{"formula": "a-InGaZnO (In:Ga:Zn = 1:4:1)", "case": "O atom (bonded to 2 In and 2 Ga at 1.87 to 2.21 Å), quenched structure 7, no defects", "xc": "r2SCAN", "remark": "such values missed their lab check; a learned potential made the glass", "C_Q(¹⁷O) [MHz]": -2.86, "electric field gradient asymmetry parameter": 0.53}
{"formula": "amorphous Ga-Zn oxide (Ga:Zn = 2:1)", "case": "O atom (bonded to 3 Ga; 2.64 Å from the defect) at an O vacancy holding one H (charge -1; as H on metal; the missing O was bonded to 2 Ga and 2 Zn; nearest metals Ga at 1.8 Å, Zn at 2.1 Å, Zn at 2.1 Å, Ga at 2.4 Å and Ga at 3.3 Å)", "xc": "LAK on r2SCAN geometries", "remark": "such values missed their lab check; a learned potential made the glass; metals trap two of the electrons; includes a lasting rearrangement of the glass", "C_Q(¹⁷O) [MHz]": 4.78}
{"formula": "amorphous indium gallium oxide with an atomic In:Ga ratio of 3:1", "case": "O atom (neighbours In at 2.06 Å (which has 5 O), In at 2.09 Å (4 O), In at 2.14 Å (6 O); 3.53 Å from the defect) at an O vacancy (charge +2; the missing O was bonded to 3 In; nearest metals In at 2.5 Å, In at 2.6 Å, In at 2.9 Å, Ga at 3.1 Å and In at 3.2 Å)", "xc": "LAK on r2SCAN geometries", "remark": "such values missed their lab check; a learned potential made the glass; includes a lasting rearrangement of the glass", "C_Q(¹⁷O) [MHz]": 5.06, "electric field gradient asymmetry parameter": 0.47}
{"formula": "amorphous indium zinc oxide with an atomic In:Zn ratio of 1:5", "case": "O atom (bonded to 4 Zn; 2.53 Å from the defect) at an O vacancy (charge +2; the missing O was bonded to 1 In and 2 Zn; nearest metals In at 2.1 Å, Zn at 2.3 Å, Zn at 2.4 Å, Zn at 3.1 Å and Zn at 3.1 Å)", "xc": "r2SCAN", "remark": "such values missed their lab check; a learned potential made the glass", "C_Q(¹⁷O) [MHz]": -1.69, "electric field gradient asymmetry parameter": 0.47}
{"formula": "a-InGaZnO (In:Ga:Zn = 5:1:3)", "case": "O atom (bonded to 1 In, 1 Ga and 1 Zn at 1.88 to 2.14 Å), quenched structure 5, no defects", "xc": "HSE06 on r2SCAN geometries", "remark": "such values missed their lab check; a learned potential made the glass", "C_Q(¹⁷O) [MHz]": 3.71}
{"formula": "a-InGaZnO (In:Ga:Zn = 10:1:1)", "case": "O atom (bonded to 3 In; 3.71 Å from the defect) at interstitial H (charge -1; as a hydroxyl; nearest metals In at 2.3 Å, Zn at 2.4 Å, In at 2.5 Å, In at 2.7 Å and In at 2.9 Å)", "xc": "HSE06 on r2SCAN geometries", "remark": "such values missed their lab check; a learned potential made the glass; it may ionize in a larger cell; metals trap two of the electrons, and in HSE06 such forms are almost never as stable as charge +1; includes a lasting rearrangement of the glass", "C_Q(¹⁷O) [MHz]": 4.76}
{"formula": "a-InGaZnO (In:Ga:Zn = 1:1:2)", "case": "O atom (neighbours Ga at 1.85 Å (which has 4 O), Zn at 1.92 Å (5 O), In at 2.04 Å (5 O); 3.28 Å from the defect) at an O vacancy (charge 0; the missing O was bonded to 1 In, 1 Ga and 2 Zn; nearest metals Ga at 1.6 Å, In at 1.6 Å, Zn at 2.7 Å, Zn at 2.9 Å and Ga at 3.1 Å)", "xc": "LAK on r2SCAN geometries", "remark": "such values missed their lab check; a learned potential made the glass", "C_Q(¹⁷O) [MHz]": 5.07, "electric field gradient asymmetry parameter": 0.22}
{"formula": "amorphous gallium zinc oxide with an atomic Ga:Zn ratio of 5:1", "case": "O atom (bonded to 3 Ga; 3.04 Å from the defect) at interstitial H (charge -1; as a hydroxyl; nearest metals Zn at 2.5 Å, Ga at 2.5 Å, Ga at 2.5 Å, Ga at 2.6 Å and Ga at 2.8 Å)", "xc": "r2SCAN", "remark": "such values missed their lab check; a learned potential made the glass; metals trap two of the electrons; includes a lasting rearrangement of the glass", "C_Q(¹⁷O) [MHz]": 4.80, "electric field gradient asymmetry parameter": 0.64}
{"formula": "amorphous indium gallium oxide with an atomic In:Ga ratio of 1:1", "case": "O atom (bonded to 3 Ga; 3.03 Å from the defect) at an O vacancy with one H 3.2 Å away (charge -1; as H on metal; the missing O was bonded to 3 In and 1 Ga; the metals nearest to the vacant site are Ga at 1.7 Å, In at 1.8 Å, In at 2.5 Å, Ga at 3.6 Å and Ga at 3.7 Å)", "xc": "r2SCAN", "remark": "such values missed their lab check; a learned potential made the glass; metals trap two of the electrons, and in HSE06 such forms are almost never as stable as charge +1", "C_Q(¹⁷O) [MHz]": 5.60, "electric field gradient asymmetry parameter": 0.49}
{"formula": "amorphous indium zinc oxide with an atomic In:Zn ratio of 5:1", "case": "O atom (bonded to 4 In; 2.91 Å from the defect) at an O vacancy with one H 3.7 Å away (charge -1; as H on metal; the missing O was bonded to 3 In; the metals nearest to the vacant site are In at 1.9 Å, In at 2.0 Å, In at 2.4 Å, In at 2.7 Å and Zn at 4.0 Å)", "xc": "LAK on r2SCAN geometries", "remark": "such values missed their lab check; a learned potential made the glass; the structure isn't a minimum in HSE06; it may ionize in a larger cell; metals trap two of the electrons, and in HSE06 such forms are almost never as stable as charge +1; the sign means little, as η is near 1", "C_Q(¹⁷O) [MHz]": 1.13}
{"formula": "amorphous In-Ga-Zn oxide (In:Ga:Zn = 3:2:1)", "case": "O atom (bonded to 1 In and 2 Ga; 2.68 Å from the defect) at interstitial H (charge +1; as a hydroxyl; nearest metals Ga at 2.4 Å, Zn at 2.5 Å, Ga at 2.8 Å, Zn at 2.9 Å and Ga at 3.1 Å)", "xc": "r2SCAN", "remark": "such values missed their lab check; a learned potential made the glass; the sign means little, as η is near 1", "C_Q(¹⁷O) [MHz]": 4.55, "electric field gradient asymmetry parameter": 0.99}
{"formula": "a-InGaZnO (In:Ga:Zn = 5:1:6)", "case": "O atom (bonded to 2 In and 2 Zn; 3.29 Å from the defect) at an O vacancy with one H 3.3 Å away (charge -1; as H on metal; the missing O was bonded to 2 In and 2 Zn; the metals nearest to the vacant site are In at 1.6 Å, Zn at 1.8 Å, Zn at 2.0 Å, Zn at 2.3 Å and Zn at 3.6 Å)", "xc": "LAK on r2SCAN geometries", "remark": "such values missed their lab check; a learned potential made the glass; it may ionize in a larger cell; metals trap two of the electrons, and in HSE06 such forms are almost never as stable as charge +1", "C_Q(¹⁷O) [MHz]": 2.29}
{"formula": "amorphous indium gallium oxide with an atomic In:Ga ratio of 1:2", "case": "O atom (bonded to 1 In and 2 Ga; 2.82 Å from the defect) at an O vacancy holding one H (charge +1; as H on metal; the missing O was bonded to 2 In and 1 Ga; nearest metals Ga at 1.7 Å, In at 2.1 Å, In at 2.3 Å, Ga at 3.4 Å and Ga at 3.5 Å)", "xc": "HSE06 on r2SCAN geometries", "remark": "such values missed their lab check; a learned potential made the glass", "C_Q(¹⁷O) [MHz]": 5.45}
{"formula": "a-InGaZnO (In:Ga:Zn = 2:1:3)", "case": "O atom (bonded to 1 In and 2 Ga; 2.96 Å from the defect) at an O vacancy holding one H (charge -1; as H on metal; the missing O was bonded to 1 In and 3 Zn; nearest metals In at 1.6 Å, Zn at 2.0 Å, Zn at 2.0 Å, Zn at 2.2 Å and Zn at 3.1 Å)", "xc": "r2SCAN", "remark": "such values missed their lab check; a learned potential made the glass; it may ionize in a larger cell; metals trap two of the electrons, and in HSE06 such forms are almost never as stable as charge +1", "C_Q(¹⁷O) [MHz]": 4.37, "electric field gradient asymmetry parameter": 0.38}
{"formula": "a-InGaZnO (In:Ga:Zn = 2:3:1)", "case": "O atom (bonded to 3 Ga; 2.92 Å from the defect) at interstitial H (charge +1; as a hydroxyl; nearest metals Ga at 2.3 Å, Ga at 2.5 Å, Ga at 2.5 Å, Ga at 2.9 Å and Zn at 3.0 Å)", "xc": "HSE06 on r2SCAN geometries", "remark": "such values missed their lab check; a learned potential made the glass; includes a lasting rearrangement of the glass", "C_Q(¹⁷O) [MHz]": 6.12}
{"formula": "amorphous Ga-Zn oxide (Ga:Zn = 1:1)", "case": "O atom (bonded to 2 Ga and 1 Zn; 3.76 Å from the defect) at interstitial H (charge +1; as a hydroxyl; nearest metals Ga at 2.4 Å, Zn at 2.4 Å, Ga at 3.0 Å, Zn at 3.1 Å and Zn at 3.5 Å)", "xc": "HSE06 on r2SCAN geometries", "remark": "such values missed their lab check; a learned potential made the glass", "C_Q(¹⁷O) [MHz]": 4.05}
{"formula": "amorphous InGaZnO4 quenched at 3 K/ps", "case": "O atom (bonded to 1 In and 2 Ga; 3.65 Å from the defect) at an O vacancy (charge +2; the missing O was bonded to 2 Ga and 2 Zn; nearest metals Ga at 2.1 Å, Zn at 2.2 Å, Zn at 2.3 Å, Ga at 2.4 Å and In at 3.4 Å)", "xc": "LAK on r2SCAN geometries", "remark": "such values missed their lab check; a learned potential made the glass", "C_Q(¹⁷O) [MHz]": 5.00}
{"formula": "a-InGaZnO (In:Ga:Zn = 1:1:4)", "case": "O atom (bonded to 2 In and 2 Zn; 2.88 Å from the defect) at an O vacancy holding one H (charge +1; as H on metal; the missing O was bonded to 2 In and 2 Zn; nearest metals In at 1.9 Å, Zn at 2.0 Å, Zn at 2.2 Å, In at 3.0 Å and Ga at 3.0 Å)", "xc": "r2SCAN", "remark": "such values missed their lab check; a learned potential made the glass", "C_Q(¹⁷O) [MHz]": 2.02, "electric field gradient asymmetry parameter": 0.66}
{"formula": "amorphous In-Ga-Zn oxide (In:Ga:Zn = 3:1:2)", "case": "O atom (bonded to 3 In; to 3 In and 1 Zn without the defect; 2.70 Å from the defect) at an O vacancy holding two H (charge +2; as one H on metal and a hydroxyl; the missing O was bonded to 4 In; nearest metals In at 2.1 Å, In at 2.3 Å, In at 2.3 Å, In at 2.6 Å and Ga at 3.5 Å)", "xc": "r2SCAN", "remark": "such values missed their lab check; a learned potential made the glass", "C_Q(¹⁷O) [MHz]": 3.88, "electric field gradient asymmetry parameter": 0.80}
{"formula": "amorphous indium gallium oxide with an atomic In:Ga ratio of 1:5", "case": "O atom (bonded to 3 Ga at 1.84 to 1.96 Å), quenched structure 8, no defects", "xc": "r2SCAN", "remark": "such values missed their lab check; a learned potential made the glass", "C_Q(¹⁷O) [MHz]": 6.19, "electric field gradient asymmetry parameter": 0.33}
{"formula": "amorphous Ga2O3", "case": "O atom (bonded to 3 Ga; to 2 Ga without the defect; 2.75 Å from the defect) at interstitial H (charge -1; as H on metal; nearest metals Ga at 1.5 Å, Ga at 2.6 Å, Ga at 3.4 Å, Ga at 3.4 Å and Ga at 3.5 Å)", "xc": "HSE06 on r2SCAN geometries", "remark": "such values missed their lab check; a learned potential made the glass; usually not the lowest form at this charge", "C_Q(¹⁷O) [MHz]": 4.72}
{"formula": "a-InGaZnO (In:Ga:Zn = 1:3:2)", "case": "O atom (bonded to 1 Ga and 3 Zn; 2.83 Å from the defect) at an O vacancy (charge 0; the missing O was bonded to 1 Ga and 3 Zn; nearest metals Zn at 1.2 Å, Ga at 1.4 Å, Zn at 3.0 Å, Zn at 3.2 Å and Ga at 3.2 Å)", "xc": "HSE06 on r2SCAN geometries", "remark": "such values missed their lab check; a learned potential made the glass; includes a lasting rearrangement of the glass", "C_Q(¹⁷O) [MHz]": -2.68}
{"formula": "a-InGaZnO (In:Ga:Zn = 2:1:2)", "case": "O atom (bonded to 4 In; 3.30 Å from the defect) at an O vacancy holding one H (charge -1; as H on metal; the missing O was bonded to 1 In, 1 Ga and 1 Zn; nearest metals Ga at 1.8 Å, Zn at 1.9 Å, Zn at 2.5 Å, In at 2.7 Å and Ga at 3.6 Å)", "xc": "LAK on r2SCAN geometries", "remark": "such values missed their lab check; a learned potential made the glass; it may ionize in a larger cell; metals trap two of the electrons, and in HSE06 such forms are almost never as stable as charge +1", "C_Q(¹⁷O) [MHz]": -2.36}
{"formula": "amorphous indium gallium oxide with an atomic In:Ga ratio of 2:1", "case": "O atom (bonded to 1 In and 2 Ga; 3.20 Å from the defect) at an O vacancy holding one H (charge -1; as H on metal; the missing O was bonded to 1 In and 2 Ga; nearest metals In at 1.5 Å, Ga at 2.1 Å, Ga at 2.1 Å, In at 3.2 Å and Ga at 3.4 Å)", "xc": "r2SCAN", "remark": "such values missed their lab check; a learned potential made the glass; the structure isn't a minimum in HSE06; it may ionize in a larger cell; metals trap two of the electrons, and in HSE06 such forms are almost never as stable as charge +1", "C_Q(¹⁷O) [MHz]": 5.35, "electric field gradient asymmetry parameter": 0.63}
{"formula": "amorphous In-Zn oxide (In:Zn = 1:3)", "case": "O atom (bonded to 4 Zn; 3.39 Å from the defect) at an O vacancy holding one H (charge -1; as H on metal; the missing O was bonded to 2 In and 2 Zn; nearest metals Zn at 2.1 Å, In at 2.2 Å, In at 2.3 Å, Zn at 2.8 Å and Zn at 3.0 Å)", "xc": "LAK on r2SCAN geometries", "remark": "such values missed their lab check; a learned potential made the glass; it may ionize in a larger cell; metals trap two of the electrons, and in HSE06 such forms are almost never as stable as charge +1", "C_Q(¹⁷O) [MHz]": 2.43}
{"formula": "amorphous indium zinc oxide with an atomic In:Zn ratio of 1:1", "case": "O atom (bonded to 4 In; to 3 In without the defect; 2.91 Å from the defect) at interstitial H (charge -1; as H on metal; nearest metals In at 1.8 Å, Zn at 2.6 Å, In at 3.1 Å, Zn at 3.1 Å and Zn at 3.1 Å)", "xc": "r2SCAN", "remark": "such values missed their lab check; a learned potential made the glass; usually not the lowest form at this charge", "C_Q(¹⁷O) [MHz]": 3.06, "electric field gradient asymmetry parameter": 0.79}
{"formula": "a-InGaZnO (In:Ga:Zn = 3:1:1)", "case": "O atom (bonded to 3 In at 2.04 to 2.10 Å), quenched structure 6, no defects", "xc": "HSE06 on r2SCAN geometries", "remark": "such values missed their lab check; a learned potential made the glass", "C_Q(¹⁷O) [MHz]": 5.69}
{"formula": "amorphous indium zinc oxide with an atomic In:Zn ratio of 1:2", "case": "O atom (bonded to 2 In and 2 Zn; 2.84 Å from the defect) at an O vacancy holding one H (charge -1; as H on metal; the missing O was bonded to 2 In and 2 Zn; nearest metals Zn at 1.9 Å, In at 2.1 Å, Zn at 2.4 Å, In at 2.5 Å and Zn at 2.9 Å)", "xc": "r2SCAN", "remark": "such values missed their lab check; a learned potential made the glass; it may ionize in a larger cell; metals trap two of the electrons, and in HSE06 such forms are almost never as stable as charge +1; includes a lasting rearrangement of the glass", "C_Q(¹⁷O) [MHz]": -2.09, "electric field gradient asymmetry parameter": 0.39}
{"formula": "a-InGaZnO (In:Ga:Zn = 4:1:1)", "case": "O atom (bonded to 3 In; to 4 In without the defect; 1.56 Å from the defect) at interstitial H (charge +1; as a hydroxyl; nearest metals Zn at 2.4 Å, Ga at 2.5 Å, In at 2.6 Å, In at 2.8 Å and In at 2.9 Å)", "xc": "HSE06 on r2SCAN geometries", "remark": "such values missed their lab check; a learned potential made the glass", "C_Q(¹⁷O) [MHz]": 2.92}